First-principles data

At the HSE06 + one-dimensional multiphonon theory level, the hydrogen–vacancy complex (H_{i}–Vac_{Ga}) in cubic gallium monoarsenide (net spin 2 μB at charge 0 and 1 μB at charge -1) (remark: the spin is unsure; from an extrapolated curve; near or past the s-wave limit, so it only shows fast capture; such values missed their lab check badly, and real capture can be far faster) shows a direct non-radiative multiphonon capture cross-section for holes at 300 K, defect initially in charge state -1 of 2.6e-13 cm², a direct non-radiative multiphonon capture cross-section for holes at 150 K, defect initially in charge state -1 of 6.9e-13 cm², a direct non-radiative multiphonon capture cross-section for holes at 450 K, defect initially in charge state -1 of 1.5e-13 cm², a nonradiative hole capture coefficient at 300 K, direct multiphonon emission, for a centre initially in charge state -1 of 4e-06 cm³/s and a thermal activation energy of σp near 300 K, hole capture by the defect in charge state -1 of -0.04 eV.